DFT results

cubic N4TiV3 (space group Pm-3m); DFT (r2SCAN); maximum spin moment within an atomic sphere: 1.34 μB
trigonal Ag2CaCl9Rb3 (space group P-3m1); r2SCAN+rVV10; density of states at the Fermi level: 0.30 per eV per atom
ScHfRh (space group P4/nmm); DFT (r2SCAN); total DOS at the Fermi energy calculated with SOC: 0.61 per eV per atom; cohesive energy with SOC: 5.75 eV/atom
monoclinic SrAt2·2H2O (space group C2/c); DFT (r2SCAN); heat of formation: -1.28 eV/atom
CaAg2Ga2 (space group P4/nmm); DFT (r2SCAN); reflectance at a wavelength of 450 nm: 69 %; reflectance at a wavelength of 550 nm: 78 %; reflectance at a wavelength of 633 nm: 81 %; reflectance at a wavelength of 650 nm: 80 %
monoclinic Br5MnNaSr (space group C2/c); r2SCAN+U+rVV10 shifted to the HSE06 gap; photon energy hν at the 1 per micron onset of direct absorption: 5.05 eV; calculated optical absorption onset relative to Eg: 0.14 eV; photon energy hν at the 10 per micron onset of direct absorption: 5.59 eV; direct optical absorption coefficient α at λ = 589 nm: 0.00 per μm; ideal solar cell efficiency η (thickness L = 0.5 μm, direct absorption): 0.0 %
orthorhombic NiPt2Ti3 (space group Cmmm); DFT (r2SCAN); mean atoms-in-molecules (AIM) basin volume for Ti: 10.0 Å^3; mean atoms-in-molecules (AIM) basin volume for Ni: 14.7 Å^3; mean atoms-in-molecules (AIM) basin volume for Pt: 21.7 Å^3
rhombohedral Ag2Br6KY (space group R3); r2SCAN+rVV10; heat of formation: -1.40 eV/atom